Computed values

HLiPd [P4/mmm]; r²SCAN; position of the reflectivity dip: 730 nm; reflectivity at the dip: 20 %
Au4Mg2Ni [I4/mmm]; r²SCAN; position of the reflectivity dip: 720 nm; reflectivity at the dip: 64 %
NbTe2 [R3m]; r2SCAN+rVV10; position of the reflectivity dip: 450 nm; reflectivity at the dip: 36 %
Ag2AuLa3 [P4/mmm]; r²SCAN; position of the reflectivity dip: 630 nm; reflectivity at the dip: 52 %
Ta3CuAl2C [Fd-3m]; r²SCAN; position of the reflectivity dip: 430 nm; reflectivity at the dip: 40 %
Sr2Cu4BiAs3 [P-4m2]; r²SCAN; position of the reflectivity dip: 630 nm; reflectivity at the dip: 29 %
Mg3Pt4Ti [Pmma]; r²SCAN; position of the reflectivity dip: 670 nm; reflectivity at the dip: 56 %
SrBiMn2O6 [I4mm]; r2SCAN+U; position of the reflectivity dip: 520 nm; reflectivity at the dip: 9 %
IrRu5 [Cm]; r²SCAN; position of the reflectivity dip: 720 nm; reflectivity at the dip: 65 %
BaSr3Ag [Pm-3m]; r²SCAN; position of the reflectivity dip: 450 nm; reflectivity at the dip: 43 %
AgGe2Sr [P2_1/m]; r²SCAN; position of the reflectivity dip: 650 nm; reflectivity at the dip: 40 %
Ba4Ir3O10 [Cmce]; r²SCAN; position of the reflectivity dip: 660 nm; reflectivity at the dip: 7 %